When hexagonal WCu<sub>2</sub> [P6/mmm] is calculated with DFT (r2SCAN), the in-plane ρλ product is 14.05 10⁻¹⁶ Ω m² and the product of resistivity and electron mean free path along the c direction is 6.954 10⁻¹⁶ Ω m².
We ran DFT (r2SCAN) on monoclinic Mg<sub>3</sub>VO<sub>4</sub> [P2/c] (under biaxial strain of -2.4% in the (100) plane) and found that its largest atomic spin magnetic moment is 2.237 μB and its average of the two in-plane principal stresses (tension taken as positive) is -9.772 GPa.
When cubic Cu<sub>3</sub>Ge [Pm-3m] is calculated with RPA@r2SCAN, the formation energy per atom is 0.01 eV atom⁻¹.
When monoclinic CsRb<sub>2</sub>Ir<sub>3</sub>S<sub>6</sub> [Cm] (under biaxial strain of -1% in the (001) plane) is calculated with DFT-PBEsol, the V/N is 20.8 Å³ per atom.
We ran DFT (r2SCAN) on monoclinic CaPtAs<sub>2</sub>O<sub>8</sub> [C2/m] (remark: without LO-TO splitting) and found that its highest Γ-point phonon frequency is 941 cm^-1.
As measured, ZnAl2O4 (Fd-3m) has a thermal conductivity of 27.3 W/(m K) (ceramic, 97.0% dense, xenon flash). When orthorhombic ZnAl<sub>2</sub>O<sub>4</sub> [Imma] is calculated with DFT-PBEsol, the wavenumber of the lowest-lying optical phonon at the Brillouin zone centre (negative if imaginary) is 113.0 cm^-1, the direction-averaged lattice contribution to the thermal conductivity at 300 K is 16.14 W m⁻¹ K⁻¹ and the average lattice thermal conductivity of the isotopically pure crystal at 300 K is 16.54 W m⁻¹ K⁻¹.
When tetragonal Pb<sub>2</sub>NiN<sub>2</sub> [I4/mmm] (at the lattice parameters of Ca<sub>2</sub>NiN<sub>2</sub>) is calculated with DFT (LDA), the D(E) averaged from about 0.4 eV below to about 0.4 eV above E<sub>F</sub> is 0.766 states/eV per atom.
We ran DFT (r2SCAN) on BaPdGe3 [Fmm2] and found that its V/N is 21.8 Å³ per atom.